the reaction Ru(cyclo[CCHCHCHCH])(CH3)(CO)2* → Ru(CH3)(CO)2* + cyclo[CCHCHCHCH]* on Ru(0001) by r2SCAN+rVV10//rev-vdW-DF2 (remark: the same calculation in rev-vdW-DF2 missed its lab check) → forward activation barrier from the adsorbed reactant 1.03 eV
the reaction CH3C(CH)N* → CH3CN* + CH* on Mo(110) by RPBE//rev-vdW-DF2 → forward activation barrier from the adsorbed reactant 0.69 eV